{"formula": "Rb2SiF6:Mn⁴⁺ at 3 GPa", "xc": "embedded-cluster CASCI(3,5) on r2SCAN orbitals", "E(²E_g) [eV]": 1.824, "E_Stokes(⁴T_2) [eV]": 0.384, "emission energy [eV]": 1.824}
{"formula": "MgTc₃Co₃P₄", "sg": "P6̄m2", "xc": "DFT-PBEsol", "magnetic moment per atom [Bohr magnetons per atom]": 0.00}
{"formula": "Au₃Pd overlayer on the Re(0001) substrate at 0 °C", "xc": "RPBE energies in a Boltzmann average over cells with 0 to 3 CO", "fractional coverage of CO [ML]": 0.24}
{"formula": "LaBi₂O₄I", "sg": "P4/mmm", "xc": "HSE06+D3", "calculated min. direct gap [eV]": 2.71, "theoretical density [g/cm³]": 8.38, "decomposition energy (negative if stable) [meV/atom]": -79}
{"formula": "Er₄ReHO₃(C₂O₄)₂(HPO₃)₃·8H₂O", "sg": "P1", "xc": "hybrid DFT (HSE06)", "remark": "4f levels left out", "calculated E_g^SOC [eV]": 2.43}
{"formula": "NaSi₂H", "sg": "P3m1", "xc": "r2SCAN+rVV10", "magnetic moment per atom [Bohr magnetons per atom]": 0.00}
{"formula": "Sc₂ZrNi₂", "sg": "R3̄", "xc": "DFT (r2SCAN)", "magnetic moment per atom [Bohr magnetons per atom]": 0.00}
{"formula": "Ba₃InN", "sg": "Pm3̄m", "xc": "DFT-PBE", "ΔE_f [eV atom⁻¹]": -0.36}
{"formula": "HfO2: polar orthorhombic HfO2 with 2 La and 2 H added, and 2 Hf and 1 O removed, in charge state −2, structure 2e0e94", "xc": "Our DFT code (PBEsol)", "energy change from the start [eV]": -4.12}
{"formula": "Hg in 800 nm of Ga13In23N36, doped to 4e17 cm⁻³", "xc": "VASP (PBE+U)", "decimal logarithm of the non-radiative Shockley–Read–Hall lifetime [s]": -9.52, "V_oc [V]": 0.830, "η_PV [%]": 5.81, "log10 of the dark current density [A/cm²]": -9.84}
{"formula": "Zn-doped GaSb (10^19.6 cm⁻³) grown at 600 °C with an anion share of 0.5", "xc": "Our DFT code (r2SCAN)", "remark": "in holes, at the solubility limit", "log10 doping limit (cm⁻³)": 20.66}
{"formula": "FeCo₃Ni₂", "sg": "Pmm2", "xc": "DFT-PBE", "magnetic moment per atom [Bohr magnetons per atom]": 1.46}
{"formula": "NaSbClF₅", "sg": "P1", "xc": "r2SCAN+rVV10", "cell volume per atom [Å^3/atom]": 16.6}
{"formula": "ZnSe with 25% ZnS, doped with 10^15.3 cm⁻³ Li, grown at 1000 °C with anion share 1 and 10^−1 bar of hydrogen, annealed at 500 °C", "xc": "Our DFT code (r2SCAN)", "remark": "hydrogen from H2 or its compound with the anion, whichever gives it the lower chemical potential", "log10 of the free hole concentration p in cm⁻³": 17.81, "log10(compensating charge concentration [cm^-3])": 14.56, "supersaturation in energy terms [eV]": -1.74}
{"formula": "BaBe₂N₂", "sg": "I4/mcm", "case": "H interstitial", "xc": "the study of a defect (r2SCAN, against HSE06's band edges)", "mid-gap defect formation energy in the most favourable chemical-potential limit [eV]": 0.60, "E_f(H_i⁺, E_F = E_VBM) [eV]": -0.56}
{"formula": "SrIrSi", "sg": "I4₁md", "xc": "DFT (r2SCAN)", "cell volume per atom [Å^3/atom]": 22.1}